[PBE0] BiNbO4 (bismuth niobate) in Pnna: formation energy per atom = -2.17 eV per atom